Calculated properties

| formula | symmetry | method | ε(0) | observed |
|---|---|---|---|---|
| Ga2Al4O9 | P-3c1 | DFT (r2SCAN) | 11.3 | - |
| Ni5O8 | R-3m | r²SCAN+U and HSE06 | 10.6 | - |
| LaBiO2S | P3m1 | DFT (r2SCAN) | 35.3 | - |
| LiAl(CN2)2 | Pbcn | DFT (r2SCAN) | 9.9 | - |
| Bi2TeS2 | R3m | r²SCAN and r²SCAN+rVV10 | 62.3 | - |
| BaAg2SiSe3S | P1 | r²SCAN and r²SCAN+rVV10 | 11.6 | - |
| Eu3AuO6 | P-1 | PBEsol+U | 16.8 | - |
| Na2MnP5O15 | P21/m | r²SCAN+U and HSE06 | 5.7 | - |
| Sr2CuGaO3S | P4/nmm | DFT (r2SCAN) | 15.1 | - |
| Cu4SnP10 | R3m | DFT (r2SCAN) | 16.0 | - |
| Rb2Li14Pb3O14 | Immm | DFT (r2SCAN) | 11.0 | - |
| Rb2Zr(IO3)6 | R-3 | DFT (r2SCAN) | 13.9 | - |
| Sb2AsSe2 | C2/m | r²SCAN and r²SCAN+rVV10 | 52.4 | - |
| Cu2HfTe2Se | C2/m | DFT (r2SCAN) | 14.7 | - |
| Ni3B7O13I | F-43c | r²SCAN+U and HSE06 | 23.5 | static permittivity = 14 (boracite, along a, 260 K) |
| Al2O3 | C2/m | DFT (r2SCAN) | 8.4 | Al2O3 (α, R-3c): static permittivity = 10 (ceramic) |